First-principles data

Task: estimate the PBEsol result for Al-site Ag (Ag(Al)) in AlN (charge +1, 3 unpaired electrons) (remark: from a small supercell, whose images affect the defect strongly).
Answer: on-site spring constant k_min of silver in the most compliant direction 10.2 eV/Å², Ag self-force constant in the principal direction of intermediate stiffness 10.7 eV/Å² and maximum principal value of the onsite force-constant tensor Φii of the silver atom 10.7 eV/Å²